First-principles data

DFT (r2SCAN) predicts that the crystalline hafnium carbide/amorphous zirconia interface, with 7 interfacial O atoms per nm² (remark: a learned potential made the glass) has a Φ_m of the separated electrode of 5.291 eV.
DFT (r2SCAN) predicts that W3N on amorphous HfO2 (remark: a learned potential made the glass) has a Φ_m of the separated electrode of 4.268 eV and an unrelaxed W_ad of 2.462 J m-2.
dielectric-dependent PBE0 gives amorphous Ta0.7Al0.3O2.2 on a silicon substrate (remark: a learned potential made the glass; this method failed its lab check) a calculated insulator band gap of 6.087 eV.
r2SCAN with HSE06 band edges gives the crystalline HfTaN2/amorphous hafnium oxide interface (remark: a learned potential made the glass; doubtful) a p-type SBH of 3.882 eV.
r2SCAN with HSE06 band edges predicts that the CrPt/amorphous zirconia interface (remark: a learned potential made the glass; doubtful) has a p-type SBH of 3.498 eV.
r2SCAN+rVV10 gives yttrium hexaboride (111) (calcium hexaboride structure) covered by aluminum(001) an interfacial work of separation of 1.68 J m-2, an adhesion energy W_ad (capped at twice the metal's surface energy) of 1.68 J m-2, an angle of contact of 66 degrees and an interface spacing of 1.77 Å.
r2SCAN+rVV10 predicts that Pbcn AlTaO4(010) on Pnma SrCaSi(100) has an interfacial work of separation of 1.43 J m-2, a shortest distance across the interface of 2.36 Å and an interfacial dipole of 1.03 eV.
r2SCAN+rVV10 gives a Cu15Si4(110)/scandium fluoride (110) junction a shortest distance across the interface of 1.95 Å and an interfacial dipole of -1.88 eV.
r2SCAN+rVV10 predicts that a copper monotelluride (001)/lithium hydride (100) junction has a shortest distance across the interface of 3.19 Å and an interfacial dipole of 0.17 eV.
dielectric-dependent hybrid r2SCAN predicts that silver indium telluride (I-42d) has a calculated band gap with SOC of 0.95 eV. Experiment gives it a band gap of 0.99 eV (300 K, indirect, absorption).
r2SCAN+rVV10 with HSE06 band edges gives MoSeTe on PdSe2 a band offset CBM(top layer) − CBM(bottom layer) of 0.202 eV.
r2SCAN+rVV10 with dielectric-dependent hybrid r2SCAN band edges gives beryllium telluride (110) on cubic zinc sulfide (110) (remark: this method missed its lab check) a band offset CBM(film) − CBM(substrate) of 0.63 eV.
r2SCAN with HSE06 band edges gives the largely disordered LaZr/amorphous alumina interface, with 4.5 interfacial O atoms per nm² (remark: a learned potential made the glass; doubtful) a p-type SBH of 5.18 eV.
r2SCAN+rVV10 with HSE06 band edges predicts that P-4m2 InGaSb2(100) [zincblende (110)] on Fd-3m C(110) has a band offset VBM(film) − VBM(substrate) of 0.33 eV and a band offset CBM(film) − CBM(substrate) of -4.86 eV.
r2SCAN+rVV10 with HSE06 band edges gives copper indium telluride (103) on copper gallium telluride (103), lattice match 2 (remark: not checked against measurements) a band offset VBM(film) − VBM(substrate) of -0.04 eV and a band offset CBM(film) − CBM(substrate) of -0.41 eV.
HSE06 + spin-orbit coupling predicts that InAs0.4375P0.5625/In0.625Al0.375As0.875P0.125 on InP(001) has a band offset CBM(second layer) − CBM(first layer) of 0.301 eV, a band offset VBM(first layer) − VBM(second layer) of 0.062 eV, a calculated bandgap of the first layer of 0.896 eV and a calculated bandgap of the second layer of 1.259 eV.
r2SCAN+rVV10 gives Ca-terminated calcium titanate (010) (orthorhombic perovskite structure) covered by sodium(110) (remark: this method failed a lab check: a work of adhesion's change between two substrates) an interfacial work of separation of 0.56 J m-2, an adhesion energy W_ad (capped at twice the metal's surface energy) of 0.53 J m-2 and an angle of contact of 0 degrees.
a dielectric-dependent hybrid + spin-orbit coupling predicts that the interface of PbZr0.5Ti0.5O3 with Ba0.5Sr0.5Zr0.75Hf0.25O3 on Ba0.5Sr0.5Zr0.75Hf0.25O3(001) (remark: this method failed a lab check: barrier for electrons) has a band offset CBM(second layer) − CBM(first layer) of 1.251 eV.
r2SCAN+rVV10 predicts that a monoclinic bismuth vanadate (010)/rhombohedral lanthanum aluminate (01-12) junction has a shortest distance across the interface of 2.09 Å.
DFT (r2SCAN) predicts that the interface between iridium monosilicide and gallium arsenide (100) has a specific interfacial energy of 1.51 J m-2.
r2SCAN+rVV10 predicts that Ta-terminated ditantalum nitride (0001) (ε-Fe2N structure) covered by barium(110) has an interfacial work of separation of 2.08 J m-2, an adhesion energy W_ad (capped at twice the metal's surface energy) of 0.80 J m-2, an angle of contact of 0 degrees and an interface spacing of 2.89 Å.
DFT (r2SCAN) gives the CaLu/amorphous hafnium oxide interface (remark: a learned potential made the glass; this method failed a lab check: effective work function on HfO₂) a Φ_m,eff of 3.211 eV.
DFT (r2SCAN) predicts that the interface between molybdenum disilicide and aluminum antimonide (001) has a specific interfacial energy of 1.96 J m-2.
r2SCAN+rVV10 with HSE06 band edges predicts that a praseodymium dihydride (111) contact to magnesium fluoride (110) (remark: this method failed a lab check: a barrier's change between two metals on one substrate; 4f levels left out) has an n-type SBH of 1.93 eV and a p-type SBH of 7.70 eV.
DFT (r2SCAN) predicts that the interface between ZrNi2Si2 and O-terminated diamond(100) has a specific interfacial energy of -4.96 J m-2.
HSE06 + spin-orbit coupling predicts that In0.25Ga0.75As/In0.25Al0.6875Ga0.0625As on InP(001) has a band offset CBM(second layer) − CBM(first layer) of 0.702 eV, a band offset VBM(first layer) − VBM(second layer) of 0.388 eV, a calculated bandgap of the first layer of 0.609 eV and a calculated bandgap of the second layer of 1.699 eV.
r2SCAN+rVV10 predicts that a gadolinium antimonide (100)/barium chloride (100) junction has a shortest distance across the interface of 2.75 Å and an interfacial dipole of 0.40 eV.
r2SCAN+rVV10 predicts that Imma MgB7(011) on F-43m TaRuSb(110) has an interfacial work of separation of 3.05 J m-2, a shortest distance across the interface of 2.16 Å and an interfacial dipole of 0.92 eV.
r2SCAN with HSE06 band edges predicts that the interface between tungsten carbide and indium phosphide (100) (remark: this method failed a lab check: a barrier's change between two contacts on one III–V crystal; this method failed a lab check: a barrier's change between two nitrides or other such compounds on Si or Ge) has an n-type SBH of 0.54 eV and a p-type SBH of 0.79 eV.
r2SCAN+rVV10 predicts that I-42d ZnSiAs2(110) on F-43m CuBr(110) has an interfacial work of separation of 0.91 J m-2, a minimum film–substrate interatomic distance of 2.28 Å and an interfacial dipole of 0.06 eV.
r2SCAN with HSE06 band edges predicts that Pb3Ta on amorphous SiO2 (remark: a learned potential made the glass; doubtful) has a p-type SBH of 5.235 eV.
r2SCAN+rVV10 predicts that a Co2FeAl(111)/thulium(0001) junction has an interfacial work of separation of 4.26 J m-2, a shortest distance across the interface of 2.35 Å and a work function of the film minus that of the substrate of 0.70 eV.